Crystal  Case  Method  Remark  Bader charge of O (ground state) [e]  Bader charge of O (with the core hole, counting its charge) [e]  Adsorbate's gain of Bader electrons with the core hole (which overstates the charge transfer)
clean NiAl(110) slab  O atom (bonded to C and Si, and to Al of the surface; O-C 1.45 Å, O-Si 1.74 Å, O-surface Al 2.07 Å) of intact adsorbed Si(OEt)4, 1.08 nm⁻² coverage  r²SCAN on r²SCAN+rVV10 geometries  partly dissociated, with a bond stretched by over 18%  -1.46  -0.87  0.52